{"formula": "Rb2PtS2", "sg": "Immm", "xc": "r2SCAN meta-GGA", "static dielectric constant": 8}
{"formula": "ordered Hg₀.₇₅Zn₀.₂₅Te", "sg": "Pm", "case": "-1.2% strain applied along the [100] axis", "xc": "PET-MAD-S 1.6+D3(BJ) (machine-learned potential)", "energy relative to the unstrained cell [meV/atom]": 0.947, "uniaxial stress, positive in tension [GPa]": -0.767}
{"formula": "SrCO₃", "sg": "Imm2", "xc": "BEEF-vdW", "lowest optical phonon at the zone centre (negative if imaginary) [cm⁻¹]": 106.5}
{"formula": "Rh₃Al₂In intermetallic", "sg": "P4/mmm", "xc": "DFT-LDA", "theoretical band gap [eV]": 0.0}